Formula; Symmetry; Case; Functional; Remark; net spin moment [Bohr magnetons per atom]
PdNi3; C2/m; (010) surface, 5.2 Å thick film; LDA; -; 0.63
MnCo4Ni4; I4/mmm; -; HSE06; -; 1.62
Mn4Rh4CoIr3Si4; P-43m; -; PBEsol; -; 1.21
Co2Pt; I4_1/amd; (001) surface, 5.5 Å thick film; N12; doubtful; 1.33
Co2NiAg; P4mm; (110) surface, 7.3 Å film; r2SCAN; -; 1.08
V2CoNiSi2; R-3m; -; PBEsol; -; 0.19
TiAu3Zn2; P4/mmm; -; LDA; -; 0.00
Fe5Pt3Pd2; P4/mmm; (110) surface, 7.6 Å thick film; r2SCAN; -; 1.80
LaCoSb2; P4/nmm; (100) surface, 8.7 Å thick film; r2SCAN; -; 0.29
Fe2NiB; Pnma; -; LDA; -; 0.93
Mg2TiAu3; P4/mmm; (101) surface, 12.1 Å thick film; HSE06; -; 0.21
Rh4CoAl5; P4/mmm; (101) surface, 11.6 Å film; r2SCAN; -; 0.08
Cs4RuO4; I4/m; (100) surface, 12.8 Å thick film; HSE06; not the ground state; 0.22
K2RuBr6; C2/m; (110) surface, 11.7 Å thick film; vdW-DF; -; 0.22
Hf3Si; -; (100)-oriented slab, about 11 Å thick, with manganese in place of the outermost hafnium; PBEsol; -; 0.22
Fe2AgS3; -; (001) film, about 11 Å thick, with Se for the outermost S; vdW-DF-cx; doubtful; 0.36
L12 TiCo3; Pm-3m; (311) surface, 6.4 Å thick film; r²SCAN+rVV10; doubtful; 0.85
Am4As3P; Pm-3m; -; PBEsol; -; 3.00
MnS6F2; C2/m; freestanding sheet, 1-layer; LDA; not the ground state; 0.56
CuNiV2O7; Cc; -; HSE06; -; 0.27
K2MnHgCl6; P-1; (110) surface, 14.4 Å film; r²SCAN+rVV10; not the ground state; 0.50
La6CSb2; -; (111)-oriented slab, ≈12-Å-thick layer with the outermost La substituted by Gd, indices in the ordered crystal's lattice basis; HSE06; -; 2.59
Co2PtNi2; C2/m; (001) surface, 12.1 Å film; HSEsol; doubtful: the run may have ended in a false, metastable or unconverged electronic or spin state; 1.25
Mn2Zr2CGe2; I4/mmm; (100) surface, 9.5 Å thick film; PBEsol; -; 0.38
Cr5Co; Cmmm; (100) surface, 7.9 Å thick film; r2SCAN; doubtful; 0.58
Hf3Zr2MnGaSb2; Amm2; -; r2SCAN; -; 0.38
La2RuFeSi4; Amm2; (010) surface, 6.3 Å thick film; r2SCAN; -; 0.37
VSn2; P6_222; -; MGGAC; -; 0.33
ScZrRuFe; F-43m; (110) surface, 8.9 Å film; HSE03; -; 0.48
Fe2Sb3; R-3c; -; PBEsol; -; 0.18
HoRu2Si2; I4/mmm; -; HSE03; -; 0.82
CmO2; Fm-3m; (111) surface, 9.3 Å film; PBEsol+SOC; -; 1.87